monoclinic HfO2 in P21/c, vacancy of O next to interstitial H, charge -2, at a 4-fold site of O, C1 symmetry; PBEsol at r²SCAN's lattice; smallest bond length r(H–Hf) at the defect centre: 1.976 Å